RPBE at r2SCAN's lattice predicts that the H interstitial adjacent to a Ge substitutional in Si (silicon) (charge -1, C3v symmetry) has a H–Si bond length at the defect (64-site supercell, single k-point) of 1.647 Å.
RPBE at r2SCAN's lattice predicts that the H interstitial adjacent to a Si atom occupying an As lattice site in GaAs (gallium arsenide) (charge 0, nearly C3v symmetry) has a H–Si bond length at the defect (64-site supercell, single k-point) of 1.536 Å.